First-principles data

r²SCAN ΔSCF on r²SCAN+rVV10 geometries gives an F atom (bonded to Ga of the surface; one of 2 alike) of reacted SF6 (split into F3S (with no bond to the surface) and 3 × F (on Ga)) on clean GaAs(110) (adsorbed at an areal density of 0.74/nm²) (remark: its lab check passed, but had no case like this; other products may be lower) a BE(F 1s) relative to E_vac of the surface prior to adsorption (single-line experimental calibration) of 689.46 eV. RPBE//rev-vdW-DF2 gives SiH2I2(ad) → SiH2I(ad) + I(ad) on NiSi(111) (Ni/Si-terminated) with dmap precoverage 1.9 nm⁻² (1.54 nm² cell, dmap: 1-dimethylamino-2-propoxide) (remark: the layer has a lower arrangement that the search missed; the reactant is unbound in this method, so this means little) a barrier height from the adsorbed reactant to the transition state of 0.29 eV. r2SCAN gives an O atom (bonded to 1 In, 1 Ga and 1 Zn; 3.64 Å from the defect) at interstitial H (charge +1; as a hydroxyl; nearest metals Zn at 2.4 Å, In at 2.5 Å, Zn at 2.5 Å, In at 2.6 Å and Zn at 2.7 Å) in amorphous In-Ga-Zn oxide (In:Ga:Zn = 1:1:4) (remark: not checked against measurements; a learned potential made the glass; includes a lasting rearrangement of the glass; without the cell's charged background, about 0.2 eV higher per unit of positive charge; with the core hole its sign may differ) an initial-state O 1s binding energy relative to the average for oxygen in the defect-free film of -0.32 eV and an initial-state O 1s core-level binding energy shift relative to the same atom in the defect-free structure of 0.04 eV. G0W0@ωB97X-D3(BJ)//ωB97X-D3(BJ) gives gaseous Si(CF3)Cl2 (name: dichloro(trifluoromethyl)silicon) (remark: not checked against measurements) an ionisation energy of occupied level 19, counted from the highest, degenerate levels grouped of 23.7 eV, an ionisation energy of occupied level 20, counted from the highest, degenerate levels grouped of 25.9 eV, an ionisation energy of occupied level 21, counted from the highest, degenerate levels grouped of 26.6 eV, an ionisation energy of occupied level 22, counted from the highest, degenerate levels grouped of 38.2 eV and an ionisation energy of occupied level 23, counted from the highest, degenerate levels grouped of 40.8 eV. harmonic transition-state theory on rev-vdW-DF2 gives the dissociation of adsorbed (CH3)2NNH2 into adsorbed CH3N(CH2)NH2 and H on PF3-precovered Ru(0001) (2.9 PF3 per nm²) (cell cross-section 1.02 nm^2) (remark: this method missed its lab check on clean surfaces' barriers; any barrier to entering the layer is left out; may be too fast, as any rise to the separated fragments isn't counted) a base-10 logarithm of the reaction probability per incident gas molecule at 300 °C, if not blocked by the layer of 0.0. RPBE-D3//r²SCAN+rVV10 gives F2 adsorbed on the hydroxylated monoclinic HfO2 (001) surface (7.6 bridging OH/nm²) (coverage 0.95 per nm², reacted: split into 2 × F (on Hf), 1 F-F bond opened) (remark: not checked against measurements; other products may be lower) a reactive chemisorption energy, gas-phase reference (negative = exothermic) of -3.34 eV. LC-ωPBE-D3(BJ)/SMD//B3LYP-D4 predicts that the reaction of Si(NH2)(OH)2-N(SiH3)2 (cluster model of silicon nitride) with HO2⁻ in water that cleaves the Si-N bond of the cluster while leaving the O-O bond of HO2⁻ intact (associative pathway, 3 additional explicit waters, etchant concentration 1 mol/L) (remark: this method missed its lab check) has a complexation free energy at 25 °C (reactant complex minus separated reactants) of -11.8 kJ mol⁻¹, an activation free energy from the separated reactants to the first transition state (Si–O bond formation) at 25 °C of 45.8 kJ mol⁻¹, a ΔG(INT1, adduct) at 25 °C relative to separated reactants of 22.4 kJ mol⁻¹, a ΔG‡(TS2, H transfer) measured from the separated reactants at 25 °C of 32.0 kJ mol⁻¹, a ΔG of the second intermediate vs. separated reactants (adduct, 25 °C) of 15.7 kJ mol⁻¹ and a ΔG(TS3, Si–O formation) vs. separated reactants at 25 °C of 41.5 kJ mol⁻¹. r2SCAN predicts that an O vacancy with added H near the Al2O3/Al0.25Ga0.75N(0001) interface (Al0.25Ga0.75N(0001)/a-Al2O3, Ga face, interface 1, distance 0.8 Å into a-Al2O3) (remark: one site in one model; this method missed its lab check) has a d(Ga-H), q = +1 of 1.662 Å, a harmonic Ga-H stretch frequency at charge +1 of 1615 cm⁻¹, a fundamental Ga-H stretch frequency (anharmonic), charge state +1 of 1606 cm⁻¹, a harmonic vibrational frequency of the Ga-D stretch, charge +1 of 1151 cm⁻¹ and an anharmonic Ga-D stretching frequency, charge state +1 of 1146 cm⁻¹. PBEsol on HSE06 geometries gives Hf on Al's site next to Mg on Al's site in α-Al2O3 in R-3c (charge -1, spin 1/2, about C3 symmetry) a total spin population on the Al atoms of 0.10 electrons, a total spin population on the Hf atoms of 0.50 electrons, a total spin population on the Mg atoms of 0.01 electrons and a total spin population on the O atoms of 0.39 electrons. r2SCAN gives a defect pair of a N-for-O substitution and a Ti-for-Hf substitution in zircon-type hafnium silicate (q = +1) (remark: such values missed their lab check) an O 1s EB(defective) − EB(pristine) in the initial-state picture for an atom 1.4 Å from the defect centre of 2.98 eV, an O 1s EB(defective) − EB(pristine) in the initial-state picture for an atom 2.0 Å from the defect centre of 0.31 eV, an initial-state ΔEB(O 1s), defective minus perfect crystal, for a single atom 2.2 Å from the defect centre (lower signed value of 2 site types there) of -0.05 eV, an O 1s BE shift vs. defect-free bulk in the initial-state approximation (single atom 2.2 Å from the defect centre, higher-valued of 2 environments at this distance) of 0.77 eV, a Si 2p EB(defective) − EB(pristine) in the initial-state picture for an atom 2.3 Å from the defect centre of 0.20 eV and an O 1s EB(defective) − EB(pristine) in the initial-state picture for an atom 2.8 Å from the defect centre of 0.40 eV. r²SCAN ΔSCF on r²SCAN+rVV10 geometries predicts that a surface Si atom (bonded to O and 2 Si, and to C of the adsorbate; 1.4 Å below the adsorbate-free surface's top heavy atom) beside reacted NiCp2 (inserted into a surface Si-Si bond) on OH/H-terminated Si(100)-(2×1) (one of each per dimer, all OH on the same side of the dimer row) (adsorbed at an areal density of 0.85/nm²) (remark: its lab check passed, but had no case like this; the surface is metastable, as it has a lower form; other products may be lower) has a BE(Si 2p3/2) relative to E_vac of the surface prior to adsorption (single-line experimental calibration) of 104.61 eV, a XPS chemical shift of Si 2p3/2 from the substrate component of 1.04 eV, a Si 2p3/2 initial-state shift vs. the substrate line of 0.52 eV and a final-state contribution to the Si 2p3/2 core-level shift relative to the substrate peak of 0.52 eV. r²SCAN ΔSCF predicts that an O atom (of a hydroxyl; neighbours Ga at 1.87 Å (which has 5 O), In at 2.16 Å (6 O); H at 0.994 Å; 0.99 Å from the defect) at interstitial H (charge -1; as a hydroxyl; nearest metals Ga at 2.4 Å, In at 2.6 Å, Ga at 2.8 Å, In at 3.0 Å and In at 3.1 Å) in amorphous oxide of In and Ga in the atomic ratio 2:1 (remark: a learned potential made the glass; metals trap two of the electrons, and in HSE06 such forms are almost never as stable as charge +1; without the cell's charged background, about 0.2 eV higher per unit of positive charge) has an O 1s XPS binding energy shift vs. the mean over O atoms in the defect-free film of 1.17 eV.